compound; symmetry; theory; energy separation ΔE to the next valence band [eV]
Tb3O2(SeO3)2Cl; Pnma; r2SCAN; 0.00
BaNd2Sc2O7; P42/mnm, #136; r2SCAN; 0.00
KBaYSi2O7; P21/c; r2SCAN; 0.00
KPrGeSe4; P21, #4; r2SCAN+rVV10; 0.12